Crystal; Case; Theory; Remark; ΔE_f (charge -1) [eV]
F dopant at the O site of amorphous In-Ga-O with cation ratio In:Ga = 1:2; at an O site originally bonded to Ga at 1.85 Å, In at 2.12 Å, In at 2.19 Å, Ga at 2.21 Å, Fermi level at the conduction band minimum, against ½F2 and ½O2; DD-PBE0; "a learned potential made the glass; not checked against measurements; one site in one model; the ion has left its site, so it's more like an interstitial near a neutral vacancy"; 0.49